First-principles data

| compound | space group | case | functional | remark | result |
|---|---|---|---|---|---|
| CuAlSnO$_{4}$ | Imma | - | GGA-PBEsol | - | maximum site-projected spin moment 0.112 Bohr magnetons |
| CdMnTe$_{2}$ | Cm | - | optB86b-vdW+U | - | maximum site-projected spin moment 4.488 Bohr magnetons |
| In$_{5}$GaAs$_{5}$Sb | P3m1 | neutral missing Ga atom, cell size N$_{atoms}$ = 48 | GGA-PBEsol | - | maximum site-projected spin moment 0.069 Bohr magnetons |
| (001) FeGa$_{3}$ surface | P4$_{2}$/mnm | 13.0 Å thick film | GGA-PBEsol | - | maximum site-projected spin moment 1.173 Bohr magnetons |
| Al5GaN6 | P31m | Cd substituting for Al (site 2 of 2), 6.67% Cd | r2SCAN+rVV10 | - | maximum site-projected spin moment 0.162 Bohr magnetons |
| GeSiO4 | Cmmm | N substituting for O (next to 1 Ge and 2 Si), under +1% of biaxial strain in the (001) plane ({001} on the underlying tetragonal axes), 25% N | GGA-PBEsol | doubtful | maximum site-projected spin moment 0.306 Bohr magnetons |
| O3-NaCrO2 | R-3m | - | GGA-PBE | not the ground state | maximum site-projected spin moment 2.781 Bohr magnetons |
| In$_{2}$GaAl$_{2}$P$_{5}$ | Cm | In-site Pb (site 2 of 2), sublattice concentration 1/6 | r²SCAN | - | maximum site-projected spin moment 0.130 Bohr magnetons |
| Hf3VO8 | C222 | - | r²SCAN | - | maximum site-projected spin moment 1.039 Bohr magnetons |
| WO$_{3}$ | Pm$\bar{3}$m | neutral H interstitial, cell size N$_{atoms}$ = 32 | GGA-PBEsol | doubtful | maximum site-projected spin moment 0.355 Bohr magnetons |
| MoWP2O10 | P4mm | - | GGA-PBEsol | - | maximum site-projected spin moment 0.958 Bohr magnetons; excess enthalpy over a mechanical mixture of P4/n MoPO$_{5}$ and P4/n WPO$_{5}$ -7.014 meV per atom |
| RuFeCl$_{6}$ | R3 | - | DFT-LDA | - | maximum site-projected spin moment 3.657 Bohr magnetons |
| CsRbNi$_{2}$Cl$_{6}$ | P$\bar{6}$m2 | - | r2SCAN+rVV10 | - | maximum site-projected spin moment 1.600 Bohr magnetons |
| elpasolite Rb$_{2}$KCrF$_{6}$ | - | - | GGA-PBE | - | maximum site-projected spin moment 2.808 Bohr magnetons |
| CoNiTi2O6 | R3 | - | GGA-PBE | - | maximum site-projected spin moment 2.420 Bohr magnetons |
| CrOBr | - | sheet | HSE | - | maximum site-projected spin moment 2.918 Bohr magnetons |
| ZrVF$_{6}$ | I4/mmm | - | r2SCAN+rVV10 | - | maximum site-projected spin moment 2.202 Bohr magnetons |
| L10 PtFe | P4/mmm | neutral H interstitial, 32-atom cell | GGA-PBEsol | not the ground state; doubtful | maximum site-projected spin moment 2.806 Bohr magnetons |
| SbFeO$_{3}$ | R3m | - | GGA-PBEsol | - | maximum site-projected spin moment 3.654 Bohr magnetons |
| Hg$_{3}$SeTe$_{2}$ | I$\bar{4}$m2 | Se-site As, sublattice concentration 1/5 | PBE0 | - | maximum site-projected spin moment 0.174 Bohr magnetons |
| PbSnTe$_{2}$ | R$\bar{3}$m | neutral Te antisite on the Pb site, cell size N$_{atoms}$ = 28 | GGA-PBEsol | - | maximum site-projected spin moment 0.001 Bohr magnetons |
| tolbachite (CuCl2) | C2/m | sheet, 2 layers | PBE+D3(BJ) | - | maximum site-projected spin moment 0.510 Bohr magnetons |
| HfNbTi2O8 | Cmm2 | - | r²SCAN | - | maximum site-projected spin moment 0.307 Bohr magnetons |
| MgMnTe$_{2}$ | P$\bar{4}$m2 | - | GGA-PBE | - | maximum site-projected spin moment 4.167 Bohr magnetons |
| (001) rutile-type CrO$_{2}$ surface | - | 7.2 Å thick film | r²SCAN | - | maximum site-projected spin moment 2.777 Bohr magnetons |
| Ti$_{2}$TaVO$_{8}$ | P1 | - | r2SCAN+D3(BJ)-ATM | - | maximum site-projected spin moment 1.434 Bohr magnetons |
| (001) pyrite CoS$_{2}$ surface | - | 5.4 Å thick film | HSEsol | - | maximum site-projected spin moment 0.983 Bohr magnetons |
| InCr$_{3}$O$_{4}$Cl$_{4}$ | Pmm2 | isolated sheet, 2-layer | r2SCAN+rVV10 | - | maximum site-projected spin moment 2.494 Bohr magnetons |
| trigonal Se | P3$_{2}$21 | Bi on a lattice site, doped at 1 in 27, biaxially strained by +1.6% in the (0001) plane | HSE | - | maximum site-projected spin moment 0.054 Bohr magnetons |
| AlVSe$_{2}$S$_{2}$ | Pm | isolated sheet, 2-layer | DFT-LDA | - | maximum site-projected spin moment 0.346 Bohr magnetons |
| Li$_{6}$VBr$_{7}$Cl | I4mm | - | GGA-PBE | - | maximum site-projected spin moment 2.552 Bohr magnetons |
| Cd2MnS3 | P3m1 | - | GGA-PBE | not the ground state | maximum site-projected spin moment 4.149 Bohr magnetons |